Computed values

monoclinic La-Co-Al compound LaCoAl (C2/m, No. 12) | DFT-r2SCAN | stiffness matrix element C11 103 GPa | stiffness matrix element C12 45.7 GPa | stiffness matrix element C13 38.9 GPa | stiffness matrix element C22 139 GPa | stiffness matrix element C23 34.4 GPa | stiffness matrix element C33 100 GPa
cubic Rb3Bi | r2SCAN+rVV10 | stiffness matrix element C11 15.5 GPa | stiffness matrix element C12 11.0 GPa | stiffness matrix element C44 12.8 GPa
Mg4RhAg3 (P4/mmm) | DFT-r2SCAN | stiffness matrix element C11 118 GPa | stiffness matrix element C12 66.9 GPa | stiffness matrix element C13 64.2 GPa | stiffness matrix element C33 104 GPa | stiffness matrix element C44 58.8 GPa | stiffness matrix element C66 56.7 GPa
tetragonal Co-Ru-Al compound CoRu4Al5 (P4/mmm, No. 123) | DFT-r2SCAN | stiffness matrix element C11 321 GPa | stiffness matrix element C12 145 GPa | stiffness matrix element C13 149 GPa | stiffness matrix element C33 341 GPa | stiffness matrix element C44 134 GPa | stiffness matrix element C66 139 GPa
monoclinic SrCaCrNbO6 (Pc, No. 7) | r2SCAN+U | stiffness matrix element C46 -0.9 GPa
Mg3Ga5 (Cmcm) | DFT-r2SCAN | stiffness matrix element C44 31.6 GPa | stiffness matrix element C55 22.7 GPa | stiffness matrix element C66 16.7 GPa
monoclinic Y2Mn2GeSiC (Cm, No. 8) | DFT-r2SCAN | stiffness matrix element C11 187 GPa | stiffness matrix element C12 62.5 GPa | stiffness matrix element C13 28.8 GPa | stiffness matrix element C22 158 GPa | stiffness matrix element C23 91.2 GPa | stiffness matrix element C33 165 GPa
CaMgSi2O6 (C2/c) | DFT-r2SCAN | stiffness matrix element C11 96.9 GPa | stiffness matrix element C12 75.2 GPa | stiffness matrix element C13 51.3 GPa | stiffness matrix element C22 126 GPa | stiffness matrix element C23 76.7 GPa | stiffness matrix element C33 290 GPa
orthorhombic ErFeC2 (erbium iron carbide) (Amm2, No. 38) | DFT-r2SCAN | stiffness matrix element C44 127 GPa | stiffness matrix element C55 78.3 GPa | stiffness matrix element C66 88.8 GPa
orthorhombic Y-Ni-Zn compound Y2Ni2Zn (Immm, No. 71) | DFT-r2SCAN | stiffness matrix element C44 20.7 GPa | stiffness matrix element C55 33.4 GPa | stiffness matrix element C66 52.7 GPa
roubaultite (Cu2U3O8(CO3)2(OH)2·4H2O) | r2SCAN+rVV10 | stiffness matrix element C11 129 GPa | stiffness matrix element C12 30.4 GPa | stiffness matrix element C13 30.1 GPa | stiffness matrix element C22 64.5 GPa | stiffness matrix element C23 42.7 GPa | stiffness matrix element C33 71.7 GPa
Ba4PtAu2 (C2/m) | DFT-r2SCAN | stiffness matrix element C44 12.7 GPa | stiffness matrix element C55 11.7 GPa | stiffness matrix element C66 6.7 GPa | stiffness matrix element C15 -1.9 GPa | stiffness matrix element C25 2.9 GPa | stiffness matrix element C35 4.2 GPa
Y2Cu3Ga5 (P-4m2) | DFT-r2SCAN | stiffness matrix element C11 170 GPa | stiffness matrix element C12 45.4 GPa | stiffness matrix element C13 74.0 GPa | stiffness matrix element C33 159 GPa | stiffness matrix element C44 40.3 GPa | stiffness matrix element C66 42.6 GPa
triclinic RbSbS2 (P-1, No. 2) | r2SCAN+rVV10 | stiffness matrix element C11 33.5 GPa | stiffness matrix element C12 13.4 GPa | stiffness matrix element C13 11.3 GPa | stiffness matrix element C22 37.5 GPa | stiffness matrix element C23 9.2 GPa | stiffness matrix element C33 59.7 GPa
monoclinic Cu-Ag compound Cu7Ag (C2/m, No. 12) | DFT-r2SCAN | stiffness matrix element C44 34.8 GPa | stiffness matrix element C55 71.4 GPa | stiffness matrix element C66 80.4 GPa | stiffness matrix element C15 -29.6 GPa | stiffness matrix element C25 10.2 GPa | stiffness matrix element C35 19.1 GPa
monoclinic BaTi8O16 (barium titanium oxide) (C2/c, No. 15) | r2SCAN+U | stiffness matrix element C46 0.8 GPa
LiB6O9F (Pna21) | DFT-r2SCAN | stiffness matrix element C44 21.9 GPa | stiffness matrix element C55 41.5 GPa | stiffness matrix element C66 23.1 GPa
triclinic Hf13S24 (hafnium sulfide) (P-1, No. 2) | DFT-r2SCAN | stiffness matrix element C44 41.9 GPa | stiffness matrix element C55 39.5 GPa | stiffness matrix element C66 40.4 GPa | stiffness matrix element C14 -5.8 GPa | stiffness matrix element C15 16.4 GPa | stiffness matrix element C16 -22.8 GPa
YAg3Sc2S6 (C2/m) | DFT-r2SCAN | stiffness matrix element C44 29.3 GPa | stiffness matrix element C55 21.6 GPa | stiffness matrix element C66 15.2 GPa | stiffness matrix element C15 13.5 GPa | stiffness matrix element C25 9.0 GPa | stiffness matrix element C35 27.6 GPa
trigonal Sc9Ga3O2 (scandium gallium oxide) (P-3m1, No. 164) | DFT-r2SCAN | stiffness matrix element C11 178 GPa | stiffness matrix element C12 56.9 GPa | stiffness matrix element C13 47.5 GPa | stiffness matrix element C33 188 GPa | stiffness matrix element C44 53.8 GPa | stiffness matrix element C14 -10.3 GPa
monoclinic PbTeO4 (C2/c, No. 15) | DFT-r2SCAN | stiffness matrix element C44 124 GPa | stiffness matrix element C55 71.9 GPa | stiffness matrix element C66 59.1 GPa | stiffness matrix element C15 -13.0 GPa | stiffness matrix element C25 -0.1 GPa | stiffness matrix element C35 -41.6 GPa
orthorhombic Er2Ni3Si5 (erbium nickel silicide) (Ibam, No. 72) | DFT-r2SCAN | stiffness matrix element C44 99.6 GPa | stiffness matrix element C55 83.5 GPa | stiffness matrix element C66 106 GPa
Hg3AsS4Br (P63mc) | DFT-r2SCAN | stiffness matrix element C11 72.1 GPa | stiffness matrix element C12 29.4 GPa | stiffness matrix element C13 15.1 GPa | stiffness matrix element C33 21.8 GPa | stiffness matrix element C44 9.5 GPa
monoclinic Sc5O2 (scandium oxide) (C2/c, No. 15) | DFT-r2SCAN | stiffness matrix element C44 66.9 GPa | stiffness matrix element C55 75.9 GPa | stiffness matrix element C66 59.6 GPa | stiffness matrix element C15 -5.4 GPa | stiffness matrix element C25 8.8 GPa | stiffness matrix element C35 0.0 GPa
Sr2Au3Al6 (P-62m) | DFT-r2SCAN | stiffness matrix element C11 126 GPa | stiffness matrix element C12 54.0 GPa | stiffness matrix element C13 52.3 GPa | stiffness matrix element C33 106 GPa | stiffness matrix element C44 38.7 GPa
tetragonal Sc-Rh compound Sc4Rh (I4/m, No. 87) | DFT-r2SCAN | stiffness matrix element C11 99.7 GPa | stiffness matrix element C12 46.2 GPa | stiffness matrix element C13 52.0 GPa | stiffness matrix element C33 132 GPa | stiffness matrix element C44 39.9 GPa | stiffness matrix element C66 27.3 GPa
Cu3Ga3Te4Se2 (Cc) | r2SCAN+rVV10 | stiffness matrix element C46 10.0 GPa
tetragonal ScPd7Te2 (scandium palladium telluride) (I4/mmm, No. 139) | DFT-r2SCAN | stiffness matrix element C11 142 GPa | stiffness matrix element C12 123 GPa | stiffness matrix element C13 119 GPa | stiffness matrix element C33 163 GPa | stiffness matrix element C44 60.4 GPa | stiffness matrix element C66 38.8 GPa
cubic Ce-Rh compound CeRh3 (Pm-3m, No. 221) | DFT-r2SCAN | stiffness matrix element C11 272 GPa | stiffness matrix element C12 143 GPa | stiffness matrix element C44 84.4 GPa
triclinic AgBi2F12 (silver bismuth fluoride) (P-1, No. 2) | r2SCAN+rVV10 | stiffness matrix element C44 12.1 GPa | stiffness matrix element C55 16.7 GPa | stiffness matrix element C66 4.5 GPa | stiffness matrix element C14 -3.6 GPa | stiffness matrix element C15 -3.6 GPa | stiffness matrix element C16 0.2 GPa
Ni8BP2 (C2/m) | DFT-r2SCAN | stiffness matrix element C11 291 GPa | stiffness matrix element C12 174 GPa | stiffness matrix element C13 174 GPa | stiffness matrix element C22 344 GPa | stiffness matrix element C23 220 GPa | stiffness matrix element C33 266 GPa
tetragonal CaPd2Ge2 (calcium palladium germanide) (I4/mmm, No. 139) | DFT-r2SCAN | stiffness matrix element C11 145 GPa | stiffness matrix element C12 49.9 GPa | stiffness matrix element C13 84.9 GPa | stiffness matrix element C33 149 GPa | stiffness matrix element C44 35.4 GPa | stiffness matrix element C66 19.1 GPa